{"formula": "chd adsorbed on Ir(111) precovered with 1.9 (Cp) per nm²", "case": "1.61 nm² cell, chd: 1,3-cyclohexadiene", "xc": "RPBE//rev-vdW-DF2", "remark": "the same calculation in rev-vdW-DF2 missed its lab check on clean surfaces; the layer has a lower arrangement that the search missed; the clean surface's cell may differ in width", "change in adsorption energy from the clean surface (positive if weaker) [eV]": 0.60}
{"formula": "a-InGaZnO (In:Ga:Zn = 3:1:1)", "case": "O atom (bonded to 3 In at 2.00 to 2.07 Å), defect-free, quenched sample 7", "xc": "HSE06 on r²SCAN geometries", "remark": "such values missed their lab check; a learned potential made the glass", "quadrupole coupling C_Q of ¹⁷O [MHz]": 5.55}
{"formula": "regular Si–Si bond with an extra Cl near the interface of SiO2 on Si0.75Ge0.25(001) strained to the silicon lattice", "case": "1.6 Å into the Si0.75Ge0.25 from interface 1", "xc": "HSE06 hybrid DFT", "remark": "one site in one model; the passivant doesn't stay bonded at the defect; its depth differs with its charge; not checked against measurements", "binding energy (positive if bound) relative to a free Cl atom (Fermi level at the CBM of Si0.75Ge0.25) [eV]": 1.94}
{"formula": "bare Ge(100), with buckled dimers (p(2×2))", "case": "reaction H2 → H* + H* (dissociative adsorption), 1.28 nm² cell", "xc": "transition-state theory on rev-vdW-DF2//r²SCAN+rVV10", "remark": "r2SCAN+rVV10 missed its lab check on barriers", "log10 of the rate of crossing the barrier in s⁻¹ (from the gas at 1 Torr, per free site, 100 °C)": -4.4, "log10 of the rate of crossing the barrier in s⁻¹ (from the gas at 1 Torr, per free site, 200 °C)": -2.8, "log10 of the rate of crossing the barrier in s⁻¹ (from the gas at 1 Torr, per free site, 300 °C)": -1.7, "log10 of the rate of crossing the barrier in s⁻¹ (from the gas at 1 Torr, per free site, 400 °C)": -0.9}